DFT results

LaNiGa2 (Cmcm) was studied in DFT (r2SCAN), where its bulk modulus equals 87 GPa.

Within DFT (r2SCAN), triclinic ScAu3O6 (P-1, No. 2) is found to have a bulk modulus of 119 GPa.

Within r²SCAN+rVV10, rhombohedral ZnYAsO (R-3m, No. 166) is found to have a bulk modulus of 102 GPa.

Within DFT (r2SCAN), cubic magnesium cobaltite (Fd-3m, No. 227) is found to have a bulk modulus of 215 GPa.

Within DFT (r2SCAN), monoclinic Nb19Ge5 (P2/m, No. 10) is found to have a bulk modulus of 180 GPa.

Within r²SCAN+rVV10, trigonal Ir3Rh2AgSb4Te2Se6 (P3, No. 143) is found to have a bulk modulus of 121 GPa.

Within r²SCAN+D4, monoclinic CdSb2Se2S2 (C2/m, No. 12) is found to have a bulk modulus of 26 GPa.

Within DFT (r2SCAN), rhombohedral AlPt3O6 (R3m, No. 160) is found to have a bulk modulus of 72 GPa.

SrLa3LuSi3O13 (P21) was studied in DFT (r2SCAN), where its bulk modulus equals 129 GPa.

Within DFT (r2SCAN), cubic Ta6GeSb (Pm-3, No. 200) is found to have a bulk modulus of 201 GPa.

Within DFT (r2SCAN), orthorhombic SnPt2Zn2O8 (Pnnm, No. 58) is found to have a bulk modulus of 189 GPa.

Ru4GaGe3 (R3) was studied in r²SCAN+rVV10, where its bulk modulus equals 205 GPa.

Within DFT (r2SCAN), Ba5SnBr4 (I4/m) is found to have a bulk modulus of 24 GPa.

Within DFT (r2SCAN), Mn2PdAl2B2 (Cmmm) is found to have a bulk modulus of 142 GPa.

Within DFT (r2SCAN), monoclinic TiGe7O16 (P2/m, No. 10) is found to have a bulk modulus of 249 GPa.

LuZnF5 (C2/c) was studied in DFT (r2SCAN), where its bulk modulus equals 102 GPa.

orthorhombic CuAsS2 (Pnma, No. 62) was studied in r²SCAN+rVV10, where its bulk modulus equals 46 GPa.

tetragonal TaAu2CuTe4 (P-42c, No. 112) was studied in DFT (r2SCAN), where its bulk modulus equals 31 GPa.

tetragonal AlLi2BS4 (I-4, No. 82) was studied in DFT (r2SCAN), where its bulk modulus equals 60 GPa.

rhombohedral TaTiBaRbO6 (R3m, No. 160) was studied in DFT (r2SCAN), where its bulk modulus equals 115 GPa.

Within DFT (r2SCAN), tetragonal BeB2S4 (I-4, No. 82) is found to have a bulk modulus of 97 GPa.

Within r²SCAN+U, orthorhombic dysprosium cobaltate (Pnma, No. 62) is found to have a bulk modulus of 224 GPa.

Ti3Nb2B2 (Cmmm) was studied in DFT (r2SCAN), where its bulk modulus equals 169 GPa.

Within DFT (r2SCAN), hexagonal Hg3Mg2Ca3 (P6_3/mcm, No. 193) is found to have a bulk modulus of 38 GPa.